First-principles data

| crystal | symmetry | method | bulk elastic modulus [GPa] | expt. |
|---|---|---|---|---|
| barium magnesium fluoride (BaMgF₄) | Cmc2₁ | DFT (LDA) | 66 | bulk modulus = 60.65 GPa (orthorhombic, 293 K, adiabatic, Hill average of single-crystal constants, ultrasonic pulse) |